| crystal | case | method | remark | isotropic ¹⁷O hyperfine coupling [MHz] | principal ¹⁷O hyperfine value (smallest in size) [MHz] | principal ¹⁷O hyperfine value (middle in size) [MHz] | principal ¹⁷O hyperfine value (largest in size) [MHz] |
|---|---|---|---|---|---|---|---|
| amorphous InZnO_x (In/Zn = 2/1) | O atom (neighbours Zn at 2.01 Å (which has 4 O), In at 2.17 Å (6 O), In at 2.18 Å (5 O), In at 2.32 Å (6 O); 2.54 Å from the defect) at interstitial H (charge 0; as H on metal; nearest metals Zn at 1.7 Å, In at 2.3 Å, Zn at 2.4 Å, Zn at 2.6 Å and In at 3.2 Å) | LAK on r2SCAN geometries | a learned potential made the glass; the structure isn't a minimum in HSE06; this form is never the stable one in HSE06 | -32.9 | -10.4 | -10.5 | -78.0 |